First-principles data

Within HSE06, LaFe<sub>2</sub>Si [P6<sub>3</sub>/mmc] (remark: doubtful: the cell isn't fully relaxed; without LO-TO splitting) is found to have a highest zone-center phonon frequency of 356 cm⁻¹. LiHg<sub>2</sub>InS<sub>4</sub> [Pmn2<sub>1</sub>] was studied in MACE-MPA-0+D3(BJ) (machine-learned potential) (remark: without LO-TO splitting), where its highest zone-center phonon frequency equals 405 cm⁻¹. Within PBEsol, Sr<sub>2</sub>ZrTaO<sub>6</sub> [Fm-3m] (remark: without LO-TO splitting) is found to have a highest zone-center phonon frequency of 822 cm⁻¹. Within MACE-MPA-0 (machine-learned potential), Ba<sub>2</sub>AlPbS<sub>6</sub> [P4/mmm] (remark: without LO-TO splitting) is found to have a highest zone-center phonon frequency of 410 cm⁻¹. ScPt<sub>2</sub>Zn<sub>2</sub> [P4/mmm] was studied in r2SCAN (remark: without LO-TO splitting), where its highest zone-center phonon frequency equals 237 cm⁻¹. Within MACE-MPA-0 (machine-learned potential), Sc<sub>2</sub>CoGa [P4/mmm] (remark: without LO-TO splitting) is found to have a highest zone-center phonon frequency of 218 cm⁻¹. Within PET-OMat-S (machine-learned potential), U<sub>2</sub>Cu<sub>4</sub>Sb<sub>5</sub> [I4/mmm] (remark: without LO-TO splitting) is found to have a highest zone-center phonon frequency of 197 cm⁻¹. Within r2SCAN, Pu2O2S [P-3m1] (+2.4% uniaxial strain along [0001], other dimensions held) (remark: without LO-TO splitting) is found to have a highest zone-center phonon frequency of 393 cm⁻¹. GdCuAl<sub>4</sub>Ge<sub>2</sub> [R-3m] was studied in PBEsol (remark: without LO-TO splitting), where its highest zone-center phonon frequency equals 309 cm⁻¹. Within MACE-MPA-0+D3(BJ) (machine-learned potential), RuLaCa$_{2}$O$_{6}$ [P-1] (remark: doubtful; without LO-TO splitting) is found to have a highest zone-center phonon frequency of 694 cm⁻¹. C<sub>14</sub>H<sub>10</sub>Cl<sub>4</sub>FeO<sub>2</sub>S<sub>7</sub> [P-1] (at 4 GPa) was studied in r2SCAN+D3(BJ) (remark: without LO-TO splitting), where its highest zone-center phonon frequency equals 3240 cm⁻¹. Within PBEsol, Fe6Ga2N [Fm-3m] (remark: without LO-TO splitting) is found to have a highest zone-center phonon frequency of 448 cm⁻¹.